compound; symmetry; system; theory; remark; result
KLaCs2I6; R3; on the lattice of KLaTl2I6; DFT-r2SCAN; -; "lowest optical phonon at the zone centre (negative if imaginary) 11.57 cm⁻¹; mean electronic relative permittivity 3.147; long-wavelength refractive index (mean over directions) 1.774; birefringence (extraordinary less ordinary index) -0.011"
Ni6TaHf; P-6m2, #187; -; DFT-r2SCAN; -; formation energy -0.4 eV per atom
Ta2MgC; P6_3/mmc, #194; -; MACE-MPA-0 (machine-learned potential); -; bulk modulus 137 GPa
IrNaSe2; R-3m, #166; -; DFT-HSE06; -; electron effective mass 0.30 electron masses
Zn3Hg4CdTe8; R3m, #160; -; Stillinger-Weber (force field); -; bulk modulus 47 GPa
In5As4Sb; Imm2, #44; -; DFT-r2SCAN; -; volume 30 Å³ per atom
Li5H4F; C2/m, #12; -; r²SCAN+D4; -; calculated smallest direct gap 4.871 eV
TaCrSrBaO6; F-43m, #216; -; TM; not the ground state; largest spin moment on one atom 2.690 μB
Sc2MnAuC; P4/mmm; at 2 GPa; DFT-r2SCAN; not the ground state; lowest optical phonon at the zone centre (negative if imaginary) 77.17 cm⁻¹
ZrCu2P2; P-3m1, #164; -; WC; -; volume 15 Å³ per atom
AgBaO2; Cmcm, #63; constrained to the BaRhO2 lattice; DFT-PBEsol; -; calculated band gap 0.0 eV
Cd4SeTe3; Cmmm, #65; -; DFT-r2SCAN; -; lowest optical phonon at the zone centre (negative if imaginary) -51.72 cm⁻¹